Computed values

Task: estimate the PBE result for spinel GeNi2O4.
Answer: formation energy from the elements -1.11 eV/atom

Task: estimate the rVV10 result for a neutral copper interstitial in beta-plumbous oxide (Pb-rich limit, 32-atom supercell).
Answer: formation energy E_f 2.29 eV

Task: estimate the PBE+D3 result for the aluminium nitride(110) surface (F-43m) (9.3 Å thick film).
Answer: ionization energy 5.72 eV
As measured, AlN (P63mc) has an ionisation energy of 9.5 eV (air-exposed epitaxial film, unchanged after sputter and anneal, synchrotron ARUPS).

Task: estimate the PBEsol result for In2GaBAlSb5 (C2).
Answer: V/N 28.5 Å3/atom

Task: estimate the PBEsol result for the ordered Hf0.5Zr0.5O2(100) surface (Cmmm) (10.2 Å thick film).
Answer: E_vac − E_CBM 4.41 eV

Task: estimate the PBEsol result for Sc3GaO6 (R3).
Answer: formation energy referenced to the R-3c phases of Sc2O3 and Ga2O3 24.25 meV per atom

Q: What does PBEsol give for the cinnabar-type cadmium(II) telluride(10-10) surface (9.3 Å thick film) (remark: doubtful: it includes the strain energy of another functional's geometry)?
A: The surface energy per unit area is 0.44 J m-2.

Q: What does EAM (force field) give for the Cu3Al(010) surface (P2_1/m) (4.0 Å thick film)?
A: The surface energy per unit area is 1.52 J m-2.

Q: What does PBE give for TaWS2Se2 (P3m1)?
A: The density of states N(E) averaged over approximately E_F ± 0.4 eV is 0.351 states/eV per atom.

Task: estimate the LDA result for zinc-site magnesium in zinc aluminate spinel (Fd-3m) (1 out of 4).
Answer: lattice parameter a 8.029 Å, doped-site bond distance d_avg, averaged over the 4 nearest neighbours 1.929 Å and atomic volume change ΔΩ/Ω_0 0.133 %

Q: What does LDA give for V2RuIrO8 (P2/m)?
A: The formation energy from the elements is -1.96 eV/atom.

Task: estimate the PBEsol result for rock-salt lead monoselenide.
Answer: computed band gap 0.17 eV
Experimentally, PbSe (Fm-3m) has a band gap of 0.27 eV (halite).

Task: estimate the r²SCAN+D3(BJ) result for a sheet of GaS (R-3m) (2 layers).
Answer: ionization energy 6.12 eV
In experiments on GaS (P63/mmc), the ionisation energy is 6.5 eV.

Q: What does PBE give for Ti3MoAl2N2 (P3m1)?
A: The density of states N(E) averaged over approximately E_F ± 0.4 eV is 0.519 states/eV per atom.

Task: estimate the rSCAN result for the (100) surface of PdNiGeSi (Pmn21) (7.0 Å film).
Answer: density of states N(E) averaged over approximately E_F ± 0.2 eV 0.398 states/eV per atom

Task: estimate the PBE+D4 result for ordered In0.5Al0.5N (P3m1).
Answer: computed band gap 1.03 eV
Experiment gives In0.5Al0.5N (alloy, wurtzite, P63mc) an optical gap of 2.56 eV (film, sputtered on sapphire, degenerate n-type 10^20-10^21 cm-3, Burstein-Moss shifted).